compound & space group & system & functional & remark & result \\
\hline
ScSb3Se4Te2 & - & atomically thin sheet, uniaxial strain of +3% in the sheet plane, transverse to the shortest primitive vector & GGA-PBEsol & - & electron effective mass 0.17 m₀ \\
Ba2BiTaO6 & C2/m & -0.75% uniaxial strain along [001] & HSE & - & lowest photon energy hν with α ≥ 10 μm⁻¹ 4.302 eV; optical reflectivity at a wavelength of 589 nm 13.79 %; n(589 nm) 2.181; imaginary refractive index (589 nm) 0.000; n(193 nm) 2.677; imaginary refractive index (193 nm) 1.094 \\
C2N2Te3 & Pnma & - & r2SCAN+D3(BJ) & - & wavenumber of the lowest-lying optical phonon at the Brillouin zone centre (negative if imaginary) 24.51 cm⁻¹ \\
LaCoGe & P4/nmm & spins antiparallel between neighbouring (100) planes & HISS & doubtful: it includes the strain energy of another functional's geometry & ΔE vs. the FM-initialized calculation -90.20 meV per Co atom \\
NaLiZnO2 & P3m1 & under uniaxial strain of -3.6% in the [0001] direction, other dimensions fixed & GGA-PBEsol & - & electron effective mass 0.27 m₀ \\
PuGe3 & Pm-3m & - & GGA-PBEsol & not the ground state & volume 18.4 Å3/atom \\
TaAs & I41md & +3.6% [110]/[001] shear strain & SOGGA & - & strain energy 5.956 meV per atom; shear stress σs 3.294 GPa \\
Cr2GaN & R3m & FM ordering & vdW-DF-C09 & doubtful: it includes the strain energy of another functional's geometry & heat of formation -0.48 eV/atom \\
Ga2Si2O7 & C2/m & -2.4% uniaxial strain along [001] & GLLB-SC & doubtful: the differences between the cells may be largely numerical noise or rounding & directional harmonic mean hole mass ⟨1/mh*⟩⁻¹ 1.581 m₀ \\
In2Se & P63/mmc & - & r²SCAN & - & D(E) averaged from about 0.2 eV below to about 0.2 eV above EF 0.305 states/eV per atom \\
Pb3C & Cmme & - & HISS & - & calculated electronic band gap 0.00 eV \\
C7H7NO2S4 & P21/c & - & DD-RSH-CAM & - & calculated electronic band gap 3.39 eV \\
MoCu3Co2 & P-6m2 & at the lattice parameters of MoRu3Co2 & vdW-DF-C09 & - & magnetic moment 0.58 μ_B/atom \\
Co3GaC & Pm-3m & - & GGA-PBEsol & doubtful: the average over energy may be far from the value at the Fermi level itself, and can even change the other way & D(E) averaged from about 0.2 eV below to about 0.2 eV above EF 0.552 states/eV per atom \\
LiAgC2N2 & R-3m & - & GGA-PBEsol & - & bulk modulus B0 33 GPa \\
rhombohedral Po & - & - & optB88-vdW & doubtful & D(E) averaged from about 0.2 eV below to about 0.2 eV above EF 0.613 states/eV per atom; average vF 15.22 10⁵ m/s \\
InMoN2 & Pmm2 & - & GGA-PBEsol & - & volume 13.2 Å3/atom \\
NiPd2Fe & P4/mmm & (001)-plane biaxial strain: +2% & EAM (force field) & - & strain energy 2.968 meV per atom; half-trace of the in-plane stress tensor (compression negative) 1.548 GPa \\
C4H10N2S4 & P21/c & +3% [010]/[001] shear strain & DD-RSH-CAM & - & calculated electronic band gap 2.52 eV \\
Mn2Al & I4/mmm & (110)-plane biaxial strain: +0.5% & r²SCAN & - & D(E) averaged from about 0.2 eV below to about 0.2 eV above EF 0.927 states/eV per atom; average vF 2.234 10⁵ m/s; strain energy 0.822 meV per atom; half-trace of the in-plane stress tensor (compression negative) 2.256 GPa \\
Fe2Co3Pt4 & C2/m & - & EAM (force field) & - & wavenumber of the lowest-lying optical phonon at the Brillouin zone centre (negative if imaginary) 66.07 cm⁻¹ \\
V4Fe7RhSi4 & P-43m & on the lattice of Mn4Fe7RhSi4 & GGA-PBEsol & - & mean distance to the closest neighbouring atom 2.380 Å; ⟨d⟩ from the V site to its 14 NNs 2.574 Å \\
Ir2Co3Ag & P3m1 & - & OFR2 & - & heat of formation 0.17 eV/atom \\
KInCl3 & R3 & - & r²SCAN & - & heat of formation -1.66 eV/atom \\